Computed values

Task: estimate the MGGAC result for In2AlSe4 [I-4] (+1.5% biaxial strain in the (001) plane).
Answer: D(E) averaged from about 0.2 eV below to about 0.2 eV above E_F 0.345 states/eV per atom

Q: What does DFT (LDA) give for magnesium manganite [No. 160] (remark: not the ground state)?
A: The D(E) averaged from about 0.4 eV below to about 0.4 eV above E_F is 0.579 states/eV per atom, the electron spin polarization in an energy window around E_F is -24.11 % and the largest on-site spin moment is 4.193 μB.

Q: What does Stillinger-Weber (force field) give for wurtzite cadmium sulfide [No. 186] (+3% shear strain between [0001] and [11-20])?
A: The strain energy is 2.725 meV atom⁻¹ and the shearing stress (τ) is 1.188 GPa.

Task: estimate the r²SCAN-L result for MnNiGe (manganese nickel germanide) [No. 194].
Answer: total magnetic moment per atom 0.98 Bohr magnetons per atom

Task: estimate the DFT-HSE06 result for Y6FeSb2 (yttrium iron antimonide) [No. 189] (remark: doubtful: it includes the strain energy of another functional's geometry).
Answer: E_f -0.63 eV/atom

Task: estimate the DFT-r2SCAN result for HgBe3S3Te [P3m1].
Answer: E_f -0.63 eV/atom

Task: estimate the DFT-HSE06 result for UCo5Si3 (uranium cobalt silicide) [No. 123] (+0.75% biaxial strain in the (001) plane).
Answer: D(E) averaged from about 0.2 eV below to about 0.2 eV above E_F 0.256 states/eV per atom, electron spin polarization in an energy window around E_F 21.54 % and largest on-site spin moment 2.045 μB

Q: What does DFT-PBEsol give for silicon [No. 12] (+3.6% biaxial strain in the (010) plane, other dimensions held)?
A: The hole effective mass (harmonic mean over directions) is 0.243 m_0, the strain energy is 33.15 meV atom⁻¹ and the mean in-plane stress (negative in compression) is 6.573 GPa.
In the lab, unstrained Si (phase not stated) shows a hole mass of 0.16 m_e (lowest hole mass).

Task: estimate the DFT-r2SCAN result for the Sc-Ta-Cd compound Sc4TaCd5 [No. 123].
Answer: V/N 21.0 A^3/atom

Q: What does DFT-PBEsol give for Cr3IrN (chromium iridium nitride) [No. 221]?
A: The E_f is -0.39 eV/atom.

Task: estimate the rVV10 result for C7H8Cl2O4 [C2] (at 2 GPa).
Answer: calculated minimum direct band gap 3.446 eV

Task: estimate the DFT-PBEsol result for the Pd-Co-Ni compound Pd3Co4Ni [No. 6].
Answer: V/N 12.2 A^3/atom

Q: What does sX-LDA give for AlIn2Se3 (aluminum indium selenide) [No. 1]?
A: The calculated minimum direct band gap is 1.451 eV.

Q: What does OFR2 give for the Pd-Mn compound Pd8Mn [No. 139] (spins ferromagnetic)?
A: The total magnetic moment per atom is 0.62 Bohr magnetons per atom.

Task: estimate the PET-OMat-S (machine-learned potential) result for TiTaCo2Al4 [Pmm2].
Answer: isotropic shear modulus μ (Hill approximation) 57.26 GPa, Young's modulus (Voigt–Reuss–Hill average) 151.1 GPa, Voigt-Reuss-Hill Poisson ratio ν_VRH 0.319, polycrystalline longitudinal sound velocity 5.726 km s⁻¹, S-wave velocity of the polycrystalline material 2.950 km s⁻¹ and θ_D from the mean sound velocity 404.8 K

Q: What does AM05 give for the La-Pd-Al compound LaPdAl [No. 12]?
A: The calculated energy band gap is 0.00 eV.

Q: What does DFT-PBEsol give for Sr2TiOsO6 (strontium titanium osmium oxide) [No. 225]?
A: The E_f is -2.56 eV/atom.

Task: estimate the HISS result for ordered Ba0.5Sr0.5HfO3 [No. 160].
Answer: calculated energy band gap 6.13 eV

Task: estimate the TM result for MoWCr4 [Pmma].
Answer: D(E) averaged from about 0.4 eV below to about 0.4 eV above E_F 1.264 states/eV per atom

Task: estimate the SOGGA result for tin carbide [No. 44] (remark: doubtful: it includes the strain energy of another functional's geometry).
Answer: E_f 1.39 eV/atom

Task: estimate the DFT-HSE06 result for ZnInN [P4/nmm].
Answer: D(E) averaged from about 0.2 eV below to about 0.2 eV above E_F 0.259 states/eV per atom

Task: estimate the MS-B86bl result for Ba2Au3Se2Te2 [I4/mmm].
Answer: D(E) averaged from about 0.2 eV below to about 0.2 eV above E_F 0.214 states/eV per atom

Task: estimate the B1WC result for AgAlSiTe4 [No. 82] (+0.8% uniaxial strain along [001]).
Answer: calculated energy band gap 1.85 eV

Q: What does DFT-HSE06 give for ordered Sc2Cd0.5Zn0.5Cu [No. 166]?
A: The D(E) averaged from about 0.2 eV below to about 0.2 eV above E_F is 0.569 states/eV per atom.